{"formula": "γ-MnP4", "case": "positive charge carriers (holes)", "xc": "r2SCAN+SOC", "remark": "The undoped crystal's own electrons and holes change the coefficient by 10 μV/K or more up to 10¹⁸ per cm³ at 600 K and up to 10¹⁹ at 900 K, and the second set's often at heavier doping and lower temperature too. Those values hang on the gap, and on giving electrons and holes the same relaxation time. r2SCAN usually makes a gap too narrow. HSE06 gives these bands a gap of 1.70 eV", "Seebeck coefficient at 900 K and a carrier concentration of 1e+18 cm⁻³ [μV/K]": 186, "Seebeck coefficient at 900 K and a carrier concentration of 1e+19 cm⁻³ [μV/K]": 353, "Seebeck coefficient at 900 K and a carrier concentration of 1e+20 cm⁻³ [μV/K]": 359, "Seebeck coefficient at 900 K and a carrier concentration of 1e+21 cm⁻³ [μV/K]": 195}
{"formula": "orthorhombic Ag2Si2O5", "sg": "Pbcn, orthorhombic", "case": "positive charge carriers (holes)", "xc": "r2SCAN+SOC", "Seebeck coefficient at 900 K and a carrier concentration of 1e+18 cm⁻³ [μV/K]": 809, "Seebeck coefficient at 900 K and a carrier concentration of 1e+19 cm⁻³ [μV/K]": 613, "Seebeck coefficient at 900 K and a carrier concentration of 1e+20 cm⁻³ [μV/K]": 415, "Seebeck coefficient at 900 K and a carrier concentration of 1e+21 cm⁻³ [μV/K]": 216}